First-principles data

crystal  case  functional  remark  result
F-terminated Si(100)-(2×1) (one F per dimer atom)  etch step (*Si)2(*SiF)SiF + H2O(g) → (*Si)2(*SiF)Si(OH) + HF(g) (H2O replacing F), 1.18 nm² surface cell  transition-state theory on HSE06-D3(BJ)//r2SCAN+rVV10  r2SCAN+rVV10 missed its lab check on barriers  log10 of the rate of crossing the barrier in s⁻¹ (from the gas at 1 Torr, per free site, 25 °C) -8.6; log10 of the rate of crossing the barrier in s⁻¹ (from the gas at 1 Torr, per free site, 250 °C) -3.9; log10 of the rate of crossing the barrier in s⁻¹ (from the gas at 1 Torr, per free site, 600 °C) -1.3; log10 of the rate constant of crossing the barrier in s⁻¹ (from the adsorbed state, 25 °C) -6.5; log10 of the rate constant of crossing the barrier in s⁻¹ (from the adsorbed state, 250 °C) 1.5; log10 of the rate constant of crossing the barrier in s⁻¹ (from the adsorbed state, 600 °C) 5.7
a-SiO2 with 4.1 surface OH sites per nm²  etch step (*O)3SiF + PF5(g) → (*O)2SiF2 + *OPF4 (PF5 breaking the Si-O back bond), Si site, starting coordination 1 F (1.56 Å) + 3 O (1.61, 1.62, 1.63 Å), rupture of the 1.61 Å bond, lateral cell area 1.45 nm²  transition-state theory on r2SCAN+rVV10  this method missed its lab check on barriers; one patch of a glass that a learned potential made; one site of one small amorphous model; the surface is metastable, as it has a lower form  log10 of the rate of crossing the barrier in s⁻¹ (from the gas at 1 Torr, per free site, 250 °C) -5.8; log10 of the rate of crossing the barrier in s⁻¹ (from the gas at 1 Torr, per free site, 600 °C) -3.5; log10 of the rate constant of crossing the barrier in s⁻¹ (from the adsorbed state, 25 °C) -9.9; log10 of the rate constant of crossing the barrier in s⁻¹ (from the adsorbed state, 250 °C) -1.2; log10 of the rate constant of crossing the barrier in s⁻¹ (from the adsorbed state, 600 °C) 3.4